optB88-vdW//r2SCAN+rVV10 predicts that the reaction O-H* + MoO2Cl2 → O-MoO2Cl* + HCl at a full inhibitor layer of bis(dimethylamino)dimethylsilane (bound by SiMe2(NMe2)2 + H* → SiC4H12N* + C2H7N; 2.1 per nm²) on amorphous SiO2 with 4.1 OH per nm² (1.45 nm² cell) (remark: not checked against measurements; one patch of a glass that a learned potential made; the slab has a lower form) has an energy of the transition state with respect to the separated reactants of -0.02 eV, a reaction barrier from the adsorbed state of 0.86 eV, an E(adsorbed products) − E(separated reactants) of -0.27 eV and an overall energy change of reaction from isolated reactants to isolated products of 0.01 eV.
r2SCAN gives an O atom (bonded to 1 In and 2 Zn; 2.84 Å from the defect) at an O vacancy holding two H (charge +2; as one H on metal and a hydroxyl; the missing O was bonded to 1 Ga and 2 Zn; nearest metals Ga at 1.8 Å, Zn at 2.5 Å, Zn at 2.8 Å, In at 3.1 Å and Ga at 3.7 Å) in amorphous InGaZnO4 of low density (4.75 g/cm³) (remark: not checked against measurements; a learned potential made the glass; without the cell's charged background, about 0.2 eV higher per unit of positive charge; with the core hole its sign may differ) a ΔEB(O 1s, initial state) with respect to the pristine-film O average of 0.09 eV and an initial-state O 1s core-level binding energy shift relative to the same atom in the defect-free structure of 0.63 eV.